Simulation summary

## bare Ru(0001) slab, (1-ethyl-1,4-cyclohexadiene)(ethylbenzene)ruthenium adsorbed on a full inhibitor layer of aniline (bound by aniline → C6H6N* + ½ H2; 1.9 per nm²), 1.57 nm² cell, gas at 10 Pa
transition-state theory on rev-vdW-DF2//r²SCAN+rVV10 results
remark: not checked against measurements; with estimated vibrations
log10 θeq of the intact molecule at 250 °C, neglecting reactions: -7.0

## silicon dangling bond with two Si neighbors and one O neighbor, near the interface between Si(001) and HfO2, 0.4 Å into the Si from interface 1, the upper (001) face of Si against HfO2, total charge 0, reaction: Si• + H2 → Si-H + H
LC-ωPBE + transition-state theory with a kT/h prefactor results
remark: one path at one site in one model; the released atom ends up bonded, not free; an end point may not be fully relaxed; more than one step, with one saddle converged; the same calculation in HSE06 missed its lab check
log10 of the ZPE-corrected forward rate constant in s⁻¹ at 125 °C: 5.3
log10 of the ZPE-corrected forward rate constant in s⁻¹ at 400 °C: 8.6

## O_i defect in amorphous In-Zn oxide, cation ratio In:Zn = 1:3, at a site where it rests at charge 0 as a peroxide ion, with O bonded to Zn at 1.99 Å, In at 2.20 Å, In at 2.52 Å, and O bonded to Zn at 1.95 Å, In at 2.14 Å
DD-PBE0 results
remark: a learned potential made the glass; not checked against measurements, and a related check on crystals missed; a single hole may be bound too weakly; one site in one model
(0/-) charge transition level below the CBM: 0.46 eV
(-/2-) charge transition level below the CBM: 0.98 eV
(0/-) charge transition level above the VBM: 2.39 eV
(-/2-) charge transition level above the VBM: 1.87 eV

## non-crystalline HfO2 with 6.7 surface OH groups per square nanometer, Mo(CO)6 adsorbed, 1.19 nm² cell
HSE06-D3(BJ)//r²SCAN+rVV10 results
remark: not checked against measurements; one patch of a glass that a learned potential made
molecular adsorption energy (negative if bound): -0.97 eV

## amorphous InGaZn4O7 capped with amorphous Al2O3, O atom (bonded to 3 Al at 1.77 to 1.92 Å; 5.0 Å into the amorphous Al2O3 from the interface) in a stack
hybrid DFT (HSE06) results
remark: one small model of the interface
ground-state O partial charge from intrinsic atomic orbitals: -0.89 e

## amorphous InGaZnO4 of low density (5.53 g/cm³), O atom (bonded to 2 Ga and 1 Zn; 2.91 Å from the defect) at an O vacancy (charge 0; the missing O was bonded to 1 In, 1 Ga and 1 Zn; nearest metals Zn at 1.4 Å, Ga at 1.7 Å, In at 1.9 Å, Zn at 2.8 Å and Zn at 3.4 Å)
DFT (r2SCAN) results
remark: such values missed their lab check; a learned potential made the glass
C_Q(¹⁷O): 5.70 MHz
η (EFG): 0.32

## rearranged form of fluorinated β-Ga2O3(010), with terminal F and bridging F, after replacing 4.4 O per nm² by 2 F each, 1.37 nm² cell
RPBE//r²SCAN+rVV10 results
remark: a rebuilt layer, which a real surface needn't reach
vacuum-level shift ΔE_vac from the unmodified surface, with the slab-interior potential as reference: 0.22 eV

## Co(0001) (clean surface), Cl atom (bonded to Mo, and to 2 Co of the surface; one of 2 alike) of intact adsorbed MoCl5, coverage 1.19 per nm²
RPBE ΔSCF on r²SCAN+rVV10 geometries results
remark: its lab check passed, but had no case like this; at best metastable, as a reacted form is lower
Cl 2p3/2 binding energy (referenced to the Fermi level, calibrated to one measured line): 198.85 eV

## gas-phase proton-transfer reaction In(CH3)3 + HCl → In(CH3)2Cl + CH4
ωB97X-D3(BJ) results
reaction entropy ΔSr (298 K, 1 bar): -16.7 J/(mol K)
ZPE correction to ΔH_rxn: 12.4 kJ/mol

## P segregated at the Σ3 (112)[1-10] symmetric tilt grain boundary in fcc Rh, one solute atom per 0.71 nm²
RPBE results
remark: only its sign in r2SCAN was checked against measurements
Rice-Wang change in work of separation per solute atom, solute at its most stable site on either fracture surface (negative if embrittling): -0.91 eV

## model SiOCH: methylated a-SiO2, 2.8 Si-CH3 nm⁻², 1.4 OH nm⁻², bis(ethylcyclopentadienyl)ruthenium adsorbed on a full inhibitor layer of butyl(dimethylamino)dimethylsilane (bound by SiMe2(nBu)(NMe2) + H* → SiC6H15* + C2H7N; 0.7 per nm²), 1.45 nm² cell
transition-state theory on HSE06-D3(BJ)//r²SCAN+rVV10 results
remark: not checked against measurements; one patch of a glass that a learned potential made; the slab may have a lower form; with estimated vibrations
Arrhenius activation energy for molecular desorption (250 °C): 0.67 eV
decadic logarithm of the molecular desorption rate constant in s⁻¹ at 150 °C: 10.3
decadic logarithm of the molecular desorption rate constant in s⁻¹ at 250 °C: 11.8
decadic logarithm of the molecular desorption rate constant in s⁻¹ at 350 °C: 12.8

## Al(111) with 8.2×10¹⁴ cm⁻² F adsorbed on the terrace, etch step *AlF + *F → AlF2(g) (the Al is an adatom, and takes F from the terrace), 1.10 nm² cell
r²SCAN+rVV10 results
remark: not checked against measurements; other bonds change too; the open-shell product is less sure
E_des of the gaseous product: 2.75 eV
energy cost of releasing the gaseous product from its lowest adsorbed form found: 2.49 eV